Calculated properties

[DFT (r2SCAN)] NbSi2 (P6222), C40, [0001](11-20) shear, all other σ_ij = 0 (remark: past the first instability in r2SCAN): Si–Si distance for the most elongated Si–Si neighbor pair under 21% shear strain = 2.743 Å, Si–Si distance for the most elongated Si–Si neighbor pair under 21.9% shear strain = 2.754 Å, Si–Si distance for the most elongated Si–Si neighbor pair under 22.8% shear strain = 2.667 Å, Si–Si distance for the most elongated Si–Si neighbor pair under 24.5% shear strain = 2.633 Å
[DFT (r2SCAN)] TiSi2 (Cmcm), C49 structure, axes a < c < b, uniaxial tension along [100], other stresses relaxed: interatomic distance for the most elongated Si–Si neighbor pair under 12.5% tensile strain = 2.628 Å